Computed values

amorphous silicon oxyfluoride (SiOF) whose F atomic fraction is 7% (represented by Si36F8O68), one HCl molecule, one cell's bottleneck, 11 Si/11 O ring, center 2.2 Å from nearest undisplaced glass atom, min. contact H–F 2.31 Å / r2SCAN+rVV10 (remark: the glass is a bond-switching model) / hopping distance for the barrier crossing: 6.7 Å / largest shift in position of a glass atom from before to after the hop: 0.5 Å / activation energy for that single hop out of the shallower well (coarser computational settings): 0.49 eV / diffusion barrier of that individual hop from its more stable site, with coarser settings: 1.00 eV
amorphous indium gallium zinc oxide with an atomic ratio of In:Ga:Zn = 5:1:6, O atom (bonded to 2 Ga and 1 Zn; 2.92 Å from the defect) at an O vacancy (charge +2; the missing O was bonded to 2 In and 2 Zn; nearest metals Zn at 1.9 Å, In at 2.2 Å, In at 2.3 Å, Zn at 2.6 Å and Ga at 3.2 Å) / r2SCAN (remark: not checked against measurements; a learned potential made the glass; without the cell's charged background, about 0.2 eV higher per unit of positive charge; with the core hole its sign may differ) / initial-state ΔBE(O 1s) vs. the O mean in the defect-free film: 0.23 eV / change in the atom's initial-state O 1s binding energy on introducing the defect: 0.23 eV
alpha-Al2O3 [R-3c], vacancy of Al, charge -2, spin 1/2, about C1 symmetry, nucleus: O with 3 Al at 1.77 to 1.84 Å, 2.7 Å from the atom with the most spin / HSE06 / isotropic hyperfine interaction with the oxygen-17 nucleus: -4.54 MHz / oxygen-17 anisotropic hyperfine constant b, defined by A∥ = a + 2b: -4.59 MHz / ¹⁷O quadrupole coupling constant: 3.98 MHz / nuclear quadrupole coupling asymmetry η: 0.16 / spin-up minus spin-down electron count in the atom's Voronoi cell: 0.024 electrons / spin-up minus spin-down s occupation in the atom's PAW sphere: 0.001 electrons
pristine Pt(111), full inhibitor layer of aniline (bound by aniline → aniline*), inhibitor coverage 1.8 nm⁻² (molecules), 1.67 nm² cell / rev-vdW-DF2//r2SCAN+rVV10 (remark: r2SCAN+rVV10 missed its lab check on layers' densities and losses) / average reaction energy per molecule: -1.90 eV / re-adsorption reaction energy of the least strongly bound molecule: -1.43 eV
bare Ta(110) surface, O atom (in C8H10O2Ru; bonded to C, and to 3 Ta of the surface; one of 2 alike) of the adsorbed product of the step Ru(dmbd)(CO)3 → Ru(dmbd)(CO)2* + CO* (dmbd = 2,3-dimethylbutadiene), 0.81 nm⁻² coverage / r2SCAN+rVV10 (remark: the product may have lower forms) / bond length d(O-C): 1.39 Å / shortest O–Ta bond length to the surface: 2.23 Å / O-Ta bond length to surface (max): 2.29 Å / Δz above the uppermost heavy atom of the adsorbate-free surface: 1.4 Å
rutile-structured TiO2 with 1 calcium substituted for titanium and 1 missing oxygen atom per 12 formula units, minimum-energy configuration among those sampled, fully optimized, Pm symmetry, axes as in undistorted rutile, ordered a ≤ b / r2SCAN+rVV10 (remark: not checked against measurements; the rutile cell is partly reconstructed; the rutile cell can't hold a distortion that may lower it; functionals disagree on whether it's polar; undoped rutile TiO2 comes out much too soft; includes local shifts around the defects) / mean Ti polar displacement ⟨u_a⟩: 0.002 Å / polar displacement parallel to b averaged over titanium sites: 0.002 Å / c component of the average Ti polar displacement: 0.063 Å
polar orthorhombic (Pca21) Hf0.5Zr0.5O2 with Gd on 6.25% of the cation sites and F on 3.12% of the anion sites, σ = 0, single SQS configuration, Hf15Zr15Gd2O62F2 / PBEsol (remark: not checked against measurements) / isotropic aggregate bulk modulus, (K_V + K_R)/2: 208 GPa / shear modulus (Voigt–Reuss–Hill average): 102 GPa
gaseous Be(OH), name: hydroxoberyllium / ωB97M-V//ωB97X-D3(BJ) (remark: not checked against measurements) / IP_vert: 8.23 eV / adiabatic ionization energy (AIE): 8.07 eV / vertical first electron affinity: 0.78 eV / EA_adiab: 0.86 eV / VDE of the anion: 0.95 eV